{"compound": "B2 common salt", "space_group": "Pm-3m", "method": "LDA", "hole effective mass m_h* harmonically averaged over directions [m0]": 1.100}
{"compound": "monoclinic AgCu5I6", "space_group": "Pm", "system": "+0.75% uniaxial strain along [010]", "method": "PBE+D3+SOC", "hole effective mass m_h* harmonically averaged over directions [m0]": 0.392}
{"compound": "Sn2PtS5Se", "space_group": "P3m1", "method": "rev-vdW-DF2", "hole effective mass m_h* harmonically averaged over directions [m0]": 1.590}
{"compound": "monoclinic InGaO3", "space_group": "C2/m", "system": "at 8 GPa", "method": "mBJ", "remark": "doubtful", "hole effective mass m_h* harmonically averaged over directions [m0]": 3.056}
{"compound": "tetragonal ordered MgSe0.4Te0.6", "space_group": "I-4m2", "method": "RPBE", "remark": "doubtful", "hole effective mass m_h* harmonically averaged over directions [m0]": 0.520}
{"compound": "AlPO4", "space_group": "P63mc", "system": "+2.4% biaxial strain in the (0001) plane", "method": "PBE+D4", "remark": "doubtful", "hole effective mass m_h* harmonically averaged over directions [m0]": 1.740}
{"compound": "InScZnO4", "space_group": "R3m", "system": "+2% uniaxial strain along [11-20], other dimensions held", "method": "LDA", "hole effective mass m_h* harmonically averaged over directions [m0]": 2.033, "strain energy E_s [meV/atom]": 3.621, "uniaxial stress (tension positive) [GPa]": 5.100}
{"compound": "rhombohedral CsLiClBr", "space_group": "R3m", "system": "at 1 GPa", "method": "WC", "remark": "doubtful", "hole effective mass m_h* harmonically averaged over directions [m0]": 1.216}
{"compound": "InGa7Se7S", "space_group": "P3m1", "system": "+0.75% shear strain between [1-100] and [0001]", "method": "LDA", "hole effective mass m_h* harmonically averaged over directions [m0]": 0.240}
{"compound": "AlIn3N4", "space_group": "Cm", "system": "-0.75% biaxial strain in the (010) plane", "method": "r2SCAN", "hole effective mass m_h* harmonically averaged over directions [m0]": 0.329, "strain energy E_s [meV/atom]": 1.499, "average in-plane stress (tensile positive) [GPa]": -2.063}
{"compound": "monoclinic YTaCl8", "space_group": "P2", "method": "PBE+D3(BJ)", "remark": "doubtful", "hole effective mass m_h* harmonically averaged over directions [m0]": 2.558}
{"compound": "tetragonal InGa2P3", "space_group": "I-4m2", "system": "-3.6% uniaxial strain along [100], other dimensions held", "method": "r2SCAN", "hole effective mass m_h* harmonically averaged over directions [m0]": 0.235, "strain energy E_s [meV/atom]": 14.36, "uniaxial stress (tension positive) [GPa]": -5.986}
{"compound": "trigonal MgZn2Se3", "space_group": "P3m1", "method": "PBE", "hole effective mass m_h* harmonically averaged over directions [m0]": 0.348}
{"compound": "rhombohedral ScAl5N6", "space_group": "R32", "method": "PBE", "hole effective mass m_h* harmonically averaged over directions [m0]": 0.500}
{"compound": "SrCa2F6", "space_group": "I4/mmm", "system": "+1% biaxial strain in the (001) plane", "method": "r2SCAN+D3(BJ)", "hole effective mass m_h* harmonically averaged over directions [m0]": 2.094, "strain energy E_s [meV/atom]": 1.500, "average in-plane stress (tensile positive) [GPa]": 1.679}
{"compound": "tetragonal lutetium orthoniobate", "space_group": "P-4m2", "method": "optB86b-vdW", "hole effective mass m_h* harmonically averaged over directions [m0]": 1.476}